First-principles data

Formula & System & Theory & Remark & Result \\
\hline
tetragonal Ta$_{2}$Se(001) contact to tetragonal HgCdTe$_{2}$(001) [zincblende (100)] & - & r2SCAN+rVV10 with HSE06 band edges & this method failed a lab check: a barrier's change between two metals on one substrate & electron barrier -0.45 eV; hole barrier 0.88 eV \\
bcc Ta(110) grown on orthorhombic TiGe$_{2}$(010) & - & r2SCAN+rVV10 & - & work of separation 3.69 J/m²; shortest distance across 2.55 Å; contact potential 0.20 eV \\
cubic FeCo(110) grown on cubic HoTl(100) & - & r2SCAN+rVV10 & - & work of separation 3.46 J/m²; shortest distance across 2.55 Å; contact potential 1.47 eV \\
monolayer WSe$_{2}$ supported on Re(0001) & - & r2SCAN+rVV10 & - & unrelaxed work of separation 1.146 J/m²; spacing 2.583 Å; work function of the contact 5.077 eV; change of vacuum level on adding the sheet -0.924 eV \\
WSi$_{2}$(110)/Si(001) contact with N dopant atoms on interfacial Si sites & areal density 1.12 × 10¹⁴ cm⁻² & hybrid DFT (HSE06) & another sort of site lies lower; an idealized interface; the same calculation in r2SCAN failed its lab check & energy relative to the main interface site (in place of Si, in the third atomic layer of Si) 0.13 eV; energy relative to the main interface site (as an interstitial, in the interface) -1.00 eV; energy relative to the main interface site (in place of Si, in the first atomic layer of Si) 0.00 eV; energy relative to the main interface site (in place of Si, in the interior of WSi2) 3.43 eV \\
tetragonal MoSi$_{2}$(001) grown on X$_{1}$-La$_{2}$SiO$_{5}$(010) & - & r2SCAN+rVV10 & this method failed a lab check: work of separation & work of separation 1.26 J/m² \\
tetragonal Ni$_{3}$P(110) contact to hexagonal BN(0001) & - & r2SCAN+rVV10 with HSE06 band edges & this method failed a lab check: a barrier's change between two metals on one substrate & electron barrier 2.98 eV; hole barrier 2.53 eV \\
monolayer ZrS$_{2}$ supported on Re(0001) & - & r2SCAN+rVV10 with HSE06 band edges & this method failed a lab check: a barrier's change between two contacts, against spectra & electron barrier 0.429 eV; hole barrier 1.557 eV \\
α2-Ti$_{3}$Al(0001) grown on fluorite-type PrH$_{2}$(111) & - & r2SCAN+rVV10 & - & work of separation 2.17 J/m²; shortest distance across 1.98 Å; contact potential 1.38 eV \\
ZrNi on a Si(111) substrate & - & DFT (r2SCAN) & - & interface energy -0.60 J/m² \\
Cd$_{0.5625}$Zn$_{0.4375}$S–Mg$_{0.75}$Zn$_{0.25}$S heterointerface, (110) orientation, at the in-plane lattice constant of GaAs & - & HSE06 with spin–orbit coupling & - & electron barrier from the first layer into the second 0.857 eV; hole barrier from the first layer into the second 0.617 eV; calculated first layer's gap 2.503 eV; calculated second layer's gap 3.978 eV \\
SrZrO$_{3}$–SrHfO$_{3}$ heterointerface, (001) orientation, at the in-plane lattice constant of SrHfO$_{3}$ & - & a dielectric-dependent hybrid with spin–orbit coupling & - & hole barrier from the first layer into the second -0.016 eV; calculated first layer's gap 5.917 eV; calculated second layer's gap 6.437 eV \\
fcc Ag(111) grown on cubic InAs(111)A & - & r2SCAN+rVV10 & this method failed a lab check: work of separation & work of separation 1.05 J/m² \\
SrSn$_{0.5}$Zr$_{0.5}$O$_{3}$–PbSnO$_{3}$ heterointerface, (001) orientation, at the in-plane lattice constant of LaLuO$_{3}$ & - & a dielectric-dependent hybrid with spin–orbit coupling & - & hole barrier from the first layer into the second -1.021 eV; calculated first layer's gap 6.238 eV; calculated second layer's gap 2.843 eV \\
C$_{49}$-TiSi$_{2}$ on a Si(110) substrate, with interfacial B & - & DFT (r2SCAN) & - & interface energy 1.32 J/m² \\
1T-PdTe$_{2}$(0001) grown on rhombohedral NiS(02-21) & - & r2SCAN+rVV10 & - & work of separation 0.86 J/m²; shortest distance across 2.47 Å; contact potential -0.46 eV \\